First-principles data

crystal; space group; system; method; remark; ²⁰⁷Pb hyperfine tensor eigenvalue smallest in absolute value [MHz]; principal ²⁰⁷Pb hyperfine value, middle in magnitude [MHz]; principal ²⁰⁷Pb hyperfine value, largest in magnitude [MHz]
monoclinic ZrO2; P21/c; Pb at the Zr position (Pb_Zr), charge +1, spin 1/2, about C1 symmetry, nucleus: Pb with 7 O at 2.09 to 2.49 Å, part of the defect, 2.49 Å from the atom with the most spin; HSE06 hybrid DFT; the isotropic part lacks core polarization; -453; -458; -459
GaN; -; Pb at the Ga position (Pb_Ga), charge 0, spin 1/2, about C3v symmetry, nucleus: Pb with 4 N at 2.23 to 2.25 Å, part of the defect, 2.25 Å from the atom with the most spin; HSE06 hybrid DFT; the isotropic part lacks core polarization; 25152; 25161; 25161